Computed values

optB88-vdW//rev-vdW-DF2 gives an acac adlayer on Co/Si-terminated CoSi2(110) (1.21 nm² cell, acac: acetylacetonate) (remark: not checked against measurements; the surface itself rearranges) an adlayer formation energy per adsorbate at 4.1 nm⁻², from CH4(g), H2O(g) and H2(g) of 4.39 eV.
rev-vdW-DF2 gives an adlayer of Me-amd on Ni/Si-terminated NiSi(010) (axes b < a < c) (1.73 nm² cell, Me-amd: N,N'-dimethylacetamidinate) (remark: not checked against measurements; a forced packing, past saturation) an adlayer formation energy per adsorbate at 4.0 nm⁻², from CH4(g), NH3(g) and H2(g) of 3.33 eV.
optB88-vdW//rev-vdW-DF2 predicts that adsorbed layer of H atoms on Ru(0001) (surface cell area 1.02 nm²) has a ΔEf per adsorbate at 1.0 nm^-2 vs. H2(g), mean of -0.55 eV, a ΔEf per adsorbate at 3.9 nm^-2 vs. H2(g), mean of -0.56 eV, a ΔEf per adsorbate at 7.9 nm^-2 vs. H2(g), mean of -0.53 eV, a ΔEf per adsorbate at 9.8 nm^-2 vs. H2(g), mean of -0.52 eV, a ΔEf per adsorbate at 11.8 nm^-2 vs. H2(g), mean of -0.51 eV and a ΔEf per adsorbate at 13.8 nm^-2 vs. H2(g), mean of -0.50 eV.
optB88-vdW//rev-vdW-DF2 predicts that an adlayer of IrCp on Ir(211) (surface cell area 1.09 nm²) (remark: not checked against measurements; at best metastable in rev-vdW-DF2; a forced packing, past saturation) has a mean energy of formation per adsorbate from Ir(s), CH4(g) and H2(g) at 4.6 per nm² of 5.24 eV.
rev-vdW-DF2 gives iodine adatom layer on the silicon-terminated NiSi2(111) surface (surface cell area 1.15 nm²) (remark: not checked against measurements) a ΔEf per adsorbate at 6.1 nm^-2 vs. I2(g), mean of -1.19 eV, a ΔEf per adsorbate at 6.9 nm^-2 vs. I2(g), mean of -1.14 eV and a ΔEf per adsorbate at 7.8 nm^-2 vs. I2(g), mean of -1.12 eV.
r2SCAN+rVV10//rev-vdW-DF2 gives an adlayer of OH on Al-terminated Al3Ti(110) (1.4 nm² cell) (remark: not checked against measurements; lies above a mixture of thinner and denser layers in rev-vdW-DF2) an adsorbate formation energy averaged over the layer, 2.1 nm⁻², with chemical potentials set by H2O(g) and H2(g) of -1.42 eV and an adsorbate formation energy averaged over the layer, 4.3 nm⁻², with chemical potentials set by H2O(g) and H2(g) of -1.42 eV.
r2SCAN+rVV10//rev-vdW-DF2 predicts that an adsorbed layer of NH on Si-terminated Mo5Si3(110) (surface cell area 1.01 nm²) (remark: not checked against measurements; the surface itself rearranges) has an adsorbate formation energy averaged over the layer, 11.9 nm⁻², with chemical potentials set by NH3(g) and H2(g) of -0.35 eV, an adsorbate formation energy averaged over the layer, 13.9 nm⁻², with chemical potentials set by NH3(g) and H2(g) of -0.22 eV and an adsorbate formation energy averaged over the layer, 16.9 nm⁻², with chemical potentials set by NH3(g) and H2(g) of -0.08 eV.
rev-vdW-DF2 gives an adlayer of atomic C on Si/Ti-terminated C54-TiSi2(131) (axes a < b < c) (1.11 nm² cell) (remark: not checked against measurements; the surface itself rearranges) an adsorbate formation energy averaged over the layer, 0.9 nm⁻², with chemical potentials set by CH4(g) and H2(g) of 1.76 eV, an adsorbate formation energy averaged over the layer, 5.4 nm⁻², with chemical potentials set by CH4(g) and H2(g) of 1.84 eV, an adsorbate formation energy averaged over the layer, 7.2 nm⁻², with chemical potentials set by CH4(g) and H2(g) of 1.89 eV and an adsorbate formation energy averaged over the layer, 12.7 nm⁻², with chemical potentials set by CH4(g) and H2(g) of 2.08 eV.